{"formula": "NO adsorbed on Si(100)-(2×1), with one H on each dimer atom", "case": "coverage 0.85 per nm², intact", "xc": "r2SCAN+rVV10", "remark": "at best metastable, as a reacted form is lower in r2SCAN+rVV10", "net atoms-in-molecules (Bader) charge on the adsorbate [e]": -0.08, "adsorption-induced vacuum level shift [eV]": 0.03, "size of the Hirshfeld-partitioned spin moment on the adsorbed species [Bohr magnetons]": 0.94}
{"formula": "CF2 adsorbed on the bare (111) facet of Pt", "case": "associative (non-dissociative) adsorption at 0.94 nm⁻²", "xc": "r2SCAN+rVV10", "net atoms-in-molecules (Bader) charge on the adsorbate [e]": -0.15, "work function change upon adsorption [eV]": 0.03}
{"formula": "AlMe2Cl on the (110) face of bare NiAl", "case": "associative (non-dissociative) adsorption at 1.08 nm⁻²", "xc": "r2SCAN+rVV10", "net atoms-in-molecules (Bader) charge on the adsorbate [e]": -0.14, "work function change upon adsorption [eV]": 0.10}
{"formula": "BI/Mo(321) adsorption system", "xc": "rev-vdW-DF2", "remark": "some starts fell apart, so it may be short-lived", "net QTAIM charge on the adsorbate [e]": -0.79, "Δφ on adsorption at 1.11 nm² per adsorbate [eV]": -0.09, "highest harmonic wavenumber of the adsorbate [cm^-1]": 530}
{"formula": "CH2 adsorbed on bare anatase TiO2(101)", "case": "coverage 0.86 per nm², intact", "xc": "r2SCAN+rVV10", "net atoms-in-molecules (Bader) charge on the adsorbate [e]": 0.34, "adsorption-induced vacuum level shift [eV]": -0.29, "size of the Hirshfeld-partitioned spin moment on the adsorbed species [Bohr magnetons]": 0.00}
{"formula": "SiH(CH3)3 on Ir(111) with 7.8 preadsorbed CH3 per nm²", "case": "surface cell area 1.03 nm²", "xc": "rev-vdW-DF2", "net QTAIM charge on the adsorbate [e]": 0.00, "adsorption-induced work function change [eV]": 0.15, "highest harmonic wavenumber of the adsorbate [cm^-1]": 3017}
{"formula": "CNH2 adsorbate on Mo3Si(110), Si-terminated", "xc": "rev-vdW-DF2", "net QTAIM charge on the adsorbate [e]": -1.10, "Δφ on adsorption at 1.35 nm² per adsorbate [eV]": -0.49, "highest harmonic wavenumber of the adsorbate [cm^-1]": 3416}
{"formula": "W(CH3C(CH2)(CH3)N)((CH3)3CN) adsorbed on Si-terminated tetragonal WSi2(112)", "xc": "rev-vdW-DF2", "net QTAIM charge on the adsorbate [e]": -1.06, "Δφ on adsorption at 1.66 nm² per adsorbate [eV]": -0.66, "highest harmonic wavenumber of the adsorbate [cm^-1]": 3038}